rhombohedral manganese telluride in R3̄m; WC+U; net magnetic moment: 0.00 μB per atom
CdBeSeTe in Pmm2; PBE0; calculated band gap: 2.43 eV